| Compound | Space group | Case | Theory | Electron affinity [eV] |
|---|---|---|---|---|
| SnGeSe4 | C2/m | sheet, 2 layers | r²SCAN | 5.7 |